SOGGA predicts that orthorhombic NbIrCo2 in Amm2, no. 38 (remark: doubtful: it includes the strain energy of another functional's geometry) has a formation energy of -0.33 eV per atom. GGA-PBEsol gives Ta3GaC2 in P63/mmc a formation energy of -0.63 eV per atom. r²SCAN predicts that monoclinic Pt16BiSb in C2/m, no. 12 has a formation energy of -0.04 eV per atom. GGA-PBEsol predicts that tetragonal SrMgCdSi2 in P42/mmc, no. 131 has a formation energy of -0.32 eV per atom. vdW-DF-C09 predicts that PBr2 in P-1 has a formation energy of -0.64 eV per atom. r²SCAN predicts that orthorhombic InCuGeS3 in Ama2, no. 40 has a formation energy of -0.39 eV per atom. MACE-MPA-0 (machine-learned potential) gives Ni2CuTe6 in C2/m (remark: doubtful: it includes the strain energy of another functional's geometry) a formation energy of -0.17 eV per atom. r²SCAN gives rhombohedral Ir2Pt5Ge3Si5 in R3m, no. 160 a formation energy of -0.10 eV per atom. HSE gives trigonal Hg3Zn3Se5Te in P3m1, no. 156 a formation energy of -0.52 eV per atom. MACE-MPA-0+D3(BJ) (machine-learned potential) gives Sr3TiSnO7 in I4mm a formation energy of -2.95 eV per atom. PET-OMAD-S+D3(BJ) (machine-learned potential) predicts that trigonal In2TeSe in P-3m1, no. 164 has a formation energy of -0.30 eV per atom. optB88-vdW gives SnGeO3 in Cmcm (remark: doubtful: it relaxed to a cell whose proportions differ from the given one's by over 8%) a formation energy of -1.45 eV per atom.